DFT results

- (10-11)-oriented Hg2U surface (P6/mmm), 9.8 Å thick film: rVV10 net spin moment 0.6 μB per atom
- Al4Co2RhIr (P4/mmm): vdW-DF-cx net spin moment 0.0 μB per atom
- (111)-oriented MnCs2Br6 surface (Fm-3m), 12.2 Å thick film: EV93 net spin moment 0.3 μB per atom
- (100)-oriented NiK3O2 surface (P4_2/mnm), 12.0 Å thick film: DFT-HSE06 net spin moment 0.2 μB per atom
- (010)-oriented Mo2BaF8 surface (Immm), 12.5 Å thick film: BEEF-vdW (remark: not the ground state) net spin moment 0.5 μB per atom
- FeCo3Ni8 (P-31m): DFT-HSE06 net spin moment 1.2 μB per atom
- Ni4PtLa (Cmmm): DFT-r2SCAN net spin moment 0.3 μB per atom
- (100)-oriented NiAg2Sr2O2Se2 surface (I4/mmm), 5.9 Å thick film: DFT-HSE06 net spin moment 0.2 μB per atom
- Pt3Fe2V, (110)-oriented film, ~8 Å slab cut parallel to {110} of the tetragonal parent structure, with Co occupying the outermost Fe sites: DFT-PBEsol (remark: doubtful) net spin moment 0.8 μB per atom
- (110)-oriented Heusler AlCo2Nb surface, 4.2 Å thick film: DFT-PBEsol net spin moment 0.0 μB per atom
- (100)-oriented FeSeO4 surface (Pmn2_1), 11.9 Å thick film: BEEF-vdW (remark: not the ground state) net spin moment 0.7 μB per atom
- Fe7Co2 (P-3m1), (10-10) surface, 6.9 Å film: HSE03 net spin moment 2.7 μB per atom
- LaCoNiP2 (I-4m2), (100) surface, 5.7 Å film: DFT-r2SCAN (remark: doubtful) net spin moment 0.0 μB per atom
- Mn5FeGeGa (Amm2): DFT-HSE06 net spin moment 3.0 μB per atom
- (11-20)-oriented Ni4Pd2Co surface (R3m), 6.4 Å thick film: optPBE-vdW net spin moment 0.7 μB per atom
- Al5CoMn4 (P4/mmm): r²SCAN+rVV10 net spin moment 1.0 μB per atom
- Al2Mn3B2 (Cmmm): mTASK net spin moment 1.2 μB per atom
- (010)-oriented CrCu2Na2Te4 surface (C2/m), 7.9 Å thick film: DFT-r2SCAN net spin moment 0.3 μB per atom
- (100)-oriented UPAs surface (P4/nmm), 3.8 Å thick film: DFT-r2SCAN net spin moment 0.0 μB per atom
- Lu2V3O8 (C2/m): DFT-r2SCAN net spin moment 0.4 μB per atom
- Ga3Co2FeZr3 (P-62m): WC net spin moment 0.1 μB per atom
- PtCo2Ni3 (Pm): BEEF-vdW net spin moment 1.0 μB per atom
- Co4Ir5 (I4/mmm): r²SCAN+rVV10 (remark: not the ground state) net spin moment 1.0 μB per atom
- Co3Pt2Ni4 (C2/m), (110) surface, 9.7 Å film: DFT-HSE06 (remark: doubtful: the cells may be in different spin or electronic states, so their differences needn't come from the stated change) net spin moment 1.2 μB per atom